According to PBE0-D3(BJ)//ωB97X-D3(BJ), gaseous SiCl2(SH) (name: dichloro(sulfanyl)silicon) (remark: not checked against measurements) has a vertical ionization energy of 8.64 eV, an adiabatic ionization energy of 7.47 eV, a vertical electron affinity of 1.61 eV, an adiabatic electron affinity of 2.55 eV and an anion vertical detachment energy of 3.43 eV. At the B2GP-PLYP-D3(BJ)//ωB97X-D3(BJ) level, gaseous Ru(EtCp)(CO) (name: carbonyl(ethylcyclopentadienyl)ruthenium) (remark: not checked against measurements) shows a vertical ionization energy of 6.34 eV, an adiabatic ionization energy of 6.17 eV, a vertical electron affinity of 1.07 eV and an adiabatic electron affinity of 1.35 eV. At the r²SCAN-D4//ωB97X-D3(BJ) level, gaseous YI (name: yttrium monoiodide) (remark: not checked against measurements) shows a vertical ionization energy of 5.95 eV, an adiabatic ionization energy of 5.98 eV and an adiabatic electron affinity of 1.25 eV. According to r²SCAN-D4//ωB97X-D3(BJ), gaseous Bi(NH2) (name: amidobismuth) (remark: not checked against measurements) has a vertical ionization energy of 7.50 eV, an adiabatic ionization energy of 7.39 eV, a vertical electron affinity of 0.80 eV, an adiabatic electron affinity of 0.93 eV and an anion vertical detachment energy of 0.92 eV. According to CCSD(T)//ωB97X-D3(BJ), gaseous InMe2(CF3) (name: dimethyl(trifluoromethyl)indium) (remark: not checked against measurements) has a vertical ionization energy of 9.90 eV, an adiabatic ionization energy of 8.57 eV, a vertical electron affinity of 0.16 eV, an adiabatic electron affinity of 0.97 eV and an anion vertical detachment energy of 1.82 eV. According to B2GP-PLYP-D3(BJ)//ωB97X-D3(BJ), gaseous HSO2 (name: hydridodioxosulfur) (remark: not checked against measurements) has a vertical ionization energy of 10.50 eV, an adiabatic ionization energy (the cation is rearranged) of 7.93 eV, a vertical electron affinity of 1.91 eV and an anion vertical detachment energy of 2.80 eV. According to B2GP-PLYP-D3(BJ)//ωB97X-D3(BJ), gaseous SiMe2(SMe) (name: (methanethiolato)dimethylsilicon) (remark: not checked against measurements) has a vertical ionization energy of 7.06 eV, an adiabatic ionization energy of 5.99 eV, a vertical electron affinity of 0.55 eV, an adiabatic electron affinity of 1.22 eV and an anion vertical detachment energy of 1.92 eV. At the B2GP-PLYP-D3(BJ)//ωB97X-D3(BJ) level, gaseous PH2Ph (name: phenylphosphine) (remark: not checked against measurements) shows a vertical ionization energy of 9.29 eV and an adiabatic ionization energy of 8.25 eV. At the CCSD(T)//ωB97X-D3(BJ) level, gaseous IrF(NH2) (name: amidofluoroiridium) (remark: not checked against measurements; a ground state's spin is unsure; spin-contaminated) shows a vertical ionization energy of 9.15 eV. According to B2GP-PLYP-D3(BJ)//ωB97X-D3(BJ), gaseous RhMeCl2 (name: dichloro(methyl)rhodium) (remark: not checked against measurements; a ground state's spin is unsure) has a vertical ionization energy of 9.47 eV, an adiabatic ionization energy of 9.24 eV, a vertical electron affinity of 3.24 eV and an adiabatic electron affinity of 3.38 eV. At the PBE0-D3(BJ)//ωB97X-D3(BJ) level, gaseous Mo(CO)5(OH2) (name: aquapentacarbonylmolybdenum) (remark: not checked against measurements) shows a vertical ionization energy of 7.92 eV, an adiabatic ionization energy of 7.59 eV, a vertical electron affinity of 1.00 eV, an adiabatic electron affinity (the anion is in loosely held pieces) of 1.54 eV and an anion vertical detachment energy (the anion is in loosely held pieces) of 2.56 eV. According to B2GP-PLYP-D3(BJ)//ωB97X-D3(BJ), gaseous Rh(MeCp)(CO)2 (name: dicarbonyl(methylcyclopentadienyl)rhodium) (remark: not checked against measurements) has a vertical ionization energy of 7.54 eV, an adiabatic ionization energy of 7.34 eV, an adiabatic electron affinity of 0.61 eV and an anion vertical detachment energy of 1.40 eV. At the PBE0-D3(BJ)//ωB97X-D3(BJ) level, gaseous Zn(O2CH)2 (name: bis(formato)zinc) (remark: not checked against measurements) shows a vertical ionization energy of 10.96 eV, an adiabatic ionization energy (the cation is rearranged) of 10.41 eV, an adiabatic electron affinity (the anion is rearranged) of 0.78 eV and an anion vertical detachment energy (the anion is rearranged) of 2.35 eV. At the B2GP-PLYP-D3(BJ)//ωB97X-D3(BJ) level, gaseous PH(NHMe)2 (name: bis(methylamino)phosphine) (remark: not checked against measurements) shows a vertical ionization energy of 8.58 eV and an adiabatic ionization energy of 7.55 eV. At the CCSD(T)//ωB97X-D3(BJ) level, gaseous RuFCl (name: chlorofluororuthenium) (remark: not checked against measurements) shows a vertical ionization energy of 10.31 eV, an adiabatic ionization energy of 10.16 eV, a vertical electron affinity of 2.24 eV, an adiabatic electron affinity of 2.32 eV and an anion vertical detachment energy of 2.41 eV. At the B2GP-PLYP-D3(BJ)//ωB97X-D3(BJ) level, gaseous PH2Br (name: bromophosphine) shows a vertical ionization energy of 9.88 eV. According to r²SCAN-D4//ωB97X-D3(BJ), gaseous SiMe3(CH2tBu) (name: trimethyl(neopentyl)silane) (remark: not checked against measurements) has a vertical ionization energy of 9.20 eV and an adiabatic ionization energy of 8.39 eV. According to r²SCAN-D4//ωB97X-D3(BJ), gaseous GeCl2(C2H4) (name: dichloro(ethylene)germanium) (remark: not checked against measurements) has a vertical ionization energy of 9.31 eV, an adiabatic ionization energy of 8.65 eV, a vertical electron affinity of 0.58 eV, an adiabatic electron affinity of 1.59 eV and an anion vertical detachment energy of 2.56 eV. According to CCSD(T)//ωB97X-D3(BJ), gaseous BF3(NCMe) (name: (acetonitrile)trifluoroboron) (remark: not checked against measurements) has a vertical ionization energy of 13.83 eV, an adiabatic ionization energy (the cation is in loosely held pieces) of 12.20 eV, an adiabatic electron affinity of 0.63 eV and an anion vertical detachment energy of 2.30 eV. At the B2GP-PLYP-D3(BJ)//ωB97X-D3(BJ) level, gaseous MoS2 (name: molybdenum disulfide) (remark: not checked against measurements; spin-contaminated) shows a vertical ionization energy of 8.66 eV, an adiabatic ionization energy of 8.37 eV, a vertical electron affinity of 2.06 eV, an adiabatic electron affinity of 2.39 eV and an anion vertical detachment energy of 3.10 eV. At the CCSD(T)//ωB97X-D3(BJ) level, gaseous GaClBr (name: bromochlorogallium) (remark: not checked against measurements) shows a vertical ionization energy of 9.03 eV, an adiabatic ionization energy of 7.95 eV, a vertical electron affinity of 2.51 eV, an adiabatic electron affinity of 3.13 eV and an anion vertical detachment energy of 3.72 eV. At the ωB97M-V//ωB97X-D3(BJ) level, gaseous HNEtMe (name: ethylmethylamine) shows a vertical ionization energy of 8.80 eV and an adiabatic ionization energy of 8.05 eV. According to r²SCAN-D4//ωB97X-D3(BJ), gaseous CHBrI2 (name: bromodiiodomethane) (remark: this method's mean absolute error is over its lab check's limit) has a vertical ionization energy of 8.91 eV. According to PBE0-D3(BJ)//ωB97X-D3(BJ), gaseous Sb(OH) (name: hydroxoantimony) (remark: not checked against measurements) has a vertical ionization energy of 8.12 eV, an adiabatic ionization energy of 8.02 eV, a vertical electron affinity of 0.94 eV, an adiabatic electron affinity of 1.04 eV and an anion vertical detachment energy of 1.11 eV. At the r²SCAN-D4//ωB97X-D3(BJ) level, gaseous TaO2(OH) (name: hydroxodioxotantalum) (remark: not checked against measurements) shows a vertical ionization energy of 10.06 eV, an adiabatic ionization energy of 9.74 eV, a vertical electron affinity of 2.23 eV, an adiabatic electron affinity of 2.33 eV and an anion vertical detachment energy of 2.56 eV. According to PBE0-D3(BJ)//ωB97X-D3(BJ), gaseous CdF (name: cadmium monofluoride) (remark: not checked against measurements) has a vertical ionization energy of 9.15 eV, an adiabatic ionization energy of 9.06 eV, a vertical electron affinity of 1.92 eV, an adiabatic electron affinity of 2.06 eV and an anion vertical detachment energy of 2.26 eV. At the r²SCAN-D4//ωB97X-D3(BJ) level, gaseous AlH(OH) (name: hydrido(hydroxo)aluminium) (remark: not checked against measurements) shows a vertical ionization energy of 8.03 eV, an adiabatic ionization energy of 7.25 eV, a vertical electron affinity of 0.63 eV, an adiabatic electron affinity of 0.89 eV and an anion vertical detachment energy of 1.26 eV. According to CCSD(T)//ωB97X-D3(BJ), gaseous Al(SH)3 (name: tris(sulfanyl)aluminium) (remark: not checked against measurements) has a vertical ionization energy of 10.12 eV, an adiabatic ionization energy of 9.60 eV, an adiabatic electron affinity of 0.82 eV and an anion vertical detachment energy of 2.03 eV. According to B2GP-PLYP-D3(BJ)//ωB97X-D3(BJ), gaseous GeMe2(vinyl) (name: dimethyl(vinyl)germanium) (remark: not checked against measurements) has a vertical ionization energy of 7.06 eV, an adiabatic ionization energy of 6.16 eV, a vertical electron affinity of 0.66 eV, an adiabatic electron affinity of 1.30 eV and an anion vertical detachment energy of 1.83 eV. According to B2GP-PLYP-D3(BJ)//ωB97X-D3(BJ), gaseous NbEtCl4 (name: tetrachloro(ethyl)niobium) (remark: not checked against measurements) has a vertical ionization energy of 9.98 eV, an adiabatic ionization energy of 8.61 eV, a vertical electron affinity of 2.21 eV, an adiabatic electron affinity of 2.60 eV and an anion vertical detachment energy of 2.83 eV. At the PBE0-D3(BJ)//ωB97X-D3(BJ) level, gaseous WCl(OH) (name: chloro(hydroxo)tungsten) (remark: not checked against measurements; a ground state's spin is unsure) shows a vertical ionization energy of 7.36 eV, an adiabatic ionization energy of 7.30 eV, a vertical electron affinity of 0.70 eV and an adiabatic electron affinity of 1.23 eV. According to ωB97M-V//ωB97X-D3(BJ), gaseous SiMe3(NHSiMe3) (name: hexamethyldisilazane (HMDS)) (remark: not checked against measurements) has a vertical ionization energy of 8.75 eV and an adiabatic ionization energy of 8.27 eV.